DFT results

According to CCSD(T) with measured sublimation enthalpies, the reaction Ir(MeCp)(cod)(g) + 28 H2O(g) → Ir(s) + 14 CO2(g) + 75/2 H2(g) (cod: 1,5-cyclooctadiene) has a ΔH_rxn(298 K) of 12.30 eV. According to CCSD(T) with measured sublimation enthalpies and rev-vdW-DF2's formation energy of the solid, the reaction MoO2Cl2(g) + 5/3 Si3H8(g) → MoSi2(s) + SiCl2(g) + 2 SiO(g) + 20/3 H2(g) has a ΔH_rxn(298 K) of -0.61 eV. At the ωB97M(2) with measured sublimation enthalpies and rev-vdW-DF2's formation energy of the solid level, the reaction Ni(CH2CHCH2)Cp(g) + 2 SiH4(g) → NiSi2(s) + 4 C2H2(g) + 5 H2(g) (remark: the same calculation in ωB97M-V missed its lab check) shows a ΔH_rxn(298 K) of 7.15 eV. According to CCSD(T) with measured sublimation enthalpies, the reaction Ru(CH2CHCH2)2(cod)(g) + 3 CH3CH2OH(g) → Ru(s) + 14/3 CH3CHCH2(g) + 3 CH3CHO(g) (cod: 1,5-cyclooctadiene) has a ΔH_rxn(298 K) of 1.00 eV. At the CCSD(T) with measured sublimation enthalpies level, the reaction 2 MoOCl3(g) + 2 SiH4(g) → Mo(s) + MoO2Cl2(g) + 2 SiCl2(g) + 4 H2(g) shows a ΔH_rxn(298 K) of -0.79 eV. At the ωB97M-V with measured sublimation enthalpies and rev-vdW-DF2's formation energy of the solid level, the reaction Ru(Me-amd)2(CO)2(g) + SiH3CH3(g) → RuSi(s) + 2 CH3NCCH2(g) + 2 HCN(g) + 2 CO(g) + 4 H2(g) + CH4(g) (Me-amd: N,N'-dimethylacetamidinate) (remark: this method missed its lab check) shows a ΔH_rxn(298 K) of 5.29 eV. At the ωB97M-V with measured sublimation enthalpies and rev-vdW-DF2's formation energy of the solid level, the reaction 7 Al(C2H5)3(g) + TiF4(g) → Al3Ti(s) + 4 Al(C2H5)2F(g) + 13 C2H4(g) + 13/2 H2(g) (remark: this method missed its lab check) shows a ΔH_rxn(298 K) of 8.47 eV. At the ωB97M(2) with measured sublimation enthalpies and rev-vdW-DF2's formation energy of the solid level, the reaction Co(CO)3(NO)(g) + 2/3 Si3H8(g) → CoSi2(s) + 3 CO(g) + 8/3 H2(g) + NO(g) (remark: the same calculation in ωB97M-V missed its lab check) shows a ΔH_rxn(298 K) of 2.27 eV. According to CCSD(T) with measured sublimation enthalpies, the reaction Rh(cod)Cp(g) + 29 N2O(g) → Rh(s) + 13 CO2(g) + 11/2 H2(g) + 29 N2(g) + 3 H2O(g) (cod: 1,5-cyclooctadiene) has a ΔH_rxn(298 K) of -88.34 eV. According to ωB97M(2) with measured sublimation enthalpies and rev-vdW-DF2's formation energy of the solid, the reaction 3 MoCl5(g) + 6 SiH3CH3(g) → Mo3Si(s) + 5 SiCl3CH3(g) + 17/2 H2(g) + CH4(g) (remark: the same calculation in ωB97M-V missed its lab check) has a ΔH_rxn(298 K) of -16.70 eV. At the ωB97M-V with measured sublimation enthalpies and rev-vdW-DF2's formation energy of the solid level, the reaction 2 PtCl2(CO)2(g) + 4 Si2Cl6(g) → Pt2Si(s) + 7 SiCl4(g) + 4 CO(g) (remark: this method missed its lab check) shows a ΔH_rxn(298 K) of -6.12 eV. At the ωB97M-V with measured sublimation enthalpies and rev-vdW-DF2's formation energy of the solid level, the reaction 2 Ru(C6H6)(chd)(g) + 3 SiH2I2(g) → Ru2Si3(s) + 4 C6H6(g) + 5 H2(g) + 3 I2(g) (chd: 1,3-cyclohexadiene) (remark: this method missed its lab check) shows a ΔH_rxn(298 K) of -1.95 eV.